At the SevenNet-0 (machine-learned potential) level, HgZnSTe (P3m1) shows a Hill-averaged shear modulus G_H of 13.00 GPa, a Hill Young's modulus E_H of 35.49 GPa, a C11 of 61.71 GPa, a C12 of 37.06 GPa, a C13 of 31.57 GPa and a C33 of 70.37 GPa.

According to SevenNet-l3i5 (machine-learned potential), LaScTaNbO8 (Cm) (1 + 1 superlattice) has a Hill-averaged shear modulus G_H of 44.51 GPa, a Hill Young's modulus E_H of 112.6 GPa, a highest Γ-point phonon frequency of the simulation cell of 885.2 1/cm, a Hill-averaged Poisson ratio of 0.265, a longitudinal wave velocity of the polycrystalline aggregate of 4.910 km/s and an isotropic aggregate V_S of 2.775 km/s.

At the PET-OMat-S (machine-learned potential) level, Cu3Se2 (P4mm) shows a Hill-averaged shear modulus G_H of 18.29 GPa, a Hill Young's modulus E_H of 50.62 GPa, a C11 of 112.1 GPa, a C12 of 46.98 GPa, a C13 of 56.25 GPa and a C33 of 111.0 GPa.

At the Stillinger-Weber (force field) level, CdHgZn2Se2Te2 (Pmm2) ((1+1) SL) shows a Hill-averaged shear modulus G_H of 23.04 GPa and a Hill Young's modulus E_H of 60.71 GPa.

At the SevenNet-l3i5 (machine-learned potential) level, ZrSnHf2O8 (Cmmm) ((1+1) SL) shows a Hill-averaged shear modulus G_H of 88.78 GPa, a Hill Young's modulus E_H of 232.1 GPa, a Hill-averaged Poisson ratio of 0.307, a longitudinal wave velocity of the polycrystalline aggregate of 6.531 km/s, an isotropic aggregate V_S of 3.445 km/s and a Debye characteristic temperature from elastic data of 489.5 K.

According to PET-OMat-S (machine-learned potential), In4P2SbAs (P-4m2) (1 + 1 superlattice) has a Hill-averaged shear modulus G_H of 24.71 GPa, a Hill Young's modulus E_H of 63.20 GPa, a C11 of 85.25 GPa, a C12 of 19.91 GPa, a C13 of 37.36 GPa and a C33 of 69.01 GPa.

According to PET-OMat-S (machine-learned potential), TaNbCN (Pmma) ((1+1) SL) has a Hill-averaged shear modulus G_H of 148.5 GPa, a Hill Young's modulus E_H of 383.6 GPa, a highest Γ-point phonon frequency of the simulation cell of 734.6 1/cm, a Hill-averaged Poisson ratio of 0.291, a longitudinal wave velocity of the polycrystalline aggregate of 6.686 km/s and an isotropic aggregate V_S of 3.629 km/s.

At the SevenNet-0 (machine-learned potential) level, AlB2P2As (I-4m2) shows a Hill-averaged shear modulus G_H of 42.12 GPa, a Hill Young's modulus E_H of 111.6 GPa, a C11 of 170.6 GPa, a C12 of 52.55 GPa, a C13 of 87.88 GPa and a C33 of 160.5 GPa.

At the PET-OMat-S (machine-learned potential) level, Ti4Ta2AlCrC4 (P-3m1) ((2+2) SL) shows a Hill-averaged shear modulus G_H of 114.6 GPa and a Hill Young's modulus E_H of 288.6 GPa.

According to MACE-MPA-0 (machine-learned potential), HfTiPdZn (P4/mmm) ((2+2) SL) has a Hill-averaged shear modulus G_H of 33.50 GPa, a Hill Young's modulus E_H of 91.33 GPa, a C11 of 129.7 GPa, a C12 of 111.5 GPa, a C13 of 97.65 GPa and a C33 of 130.8 GPa.

According to PET-OMAD-S (machine-learned potential), TiNbCuRuAl4 (P-4m2) ((2+2) SL) has a Hill-averaged shear modulus G_H of 32.18 GPa, a Hill Young's modulus E_H of 89.41 GPa, a C11 of 165.4 GPa, a C12 of 154.1 GPa, a C13 of 100.2 GPa and a C33 of 175.7 GPa.

At the SevenNet-l3i5 (machine-learned potential) level, Mg2TeSe (P4/mmm) (1 + 1 superlattice) shows a Hill-averaged shear modulus G_H of 30.01 GPa, a Hill Young's modulus E_H of 76.01 GPa, a Hill-averaged Poisson ratio of 0.266, a longitudinal wave velocity of the polycrystalline aggregate of 4.600 km/s, an isotropic aggregate V_S of 2.596 km/s and a Debye characteristic temperature from elastic data of 298.9 K.